According to rev-vdW-DF2, the reaction MoH2(Cp)* → MoH2* + (Cp)* on Mo(110) has a Mo-C distance in the transition state (breaking bond) of 3.24 Å, a magnitude of the transition state's imaginary frequency (rigid slab) of 43 cm-1, a net Bader charge on the adsorbate in the transition state of -1.65 e and a zero-point correction to the forward barrier of -0.15 eV.